crystal & case & functional & remark & result \\
\hline
Si₃H₈ adsorbed on the mixed cobalt/silicon-terminated (100) face of CoSi already covered with 3.4 CH₂CHCH₂ species per square nanometer & simulation cell of 1.17 nm² in the surface plane & optB88-vdW//rev-vdW-DF2 & the same calculation in rev-vdW-DF2 missed its lab check on clean surfaces; the layer rearranges into a higher form than its reference, and a lower one may exist; it may split as it lands; an adsorbate has partly split; an adsorbed state may be short-lived & change in adsorption energy from the clean surface (positive if weaker) 1.67 eV \\
GaN & Ca-F pair (Ca_Ga–F_N), charge +1, atom: F with 3 Ga at 2.13 to 2.23 Å and 1 Ca at 2.22 Å, part of the defect & r²SCAN & - & Bader charge of F (ground state) -0.83 e \\